DFT results

* V2WCr6 (space group R-3): DFT (r2SCAN) ρλ along the worst axis 14.1 ×10⁻¹⁶ Ω m²
* SrCmI4 (space group C2/c, no. 15): r²SCAN+rVV10 enthalpy of formation -1.6 eV per atom
* Y4SiCBi (space group Cmcm, no. 63): DFT (r2SCAN) absolute value of eQV_zz/h at the bismuth nucleus 222 MHz, max. NQR freq. (Bi) 36.9 MHz
* CoIr (space group C2/m, no. 12): DFT (r2SCAN) shortest Co–Ir distance 2.54 Å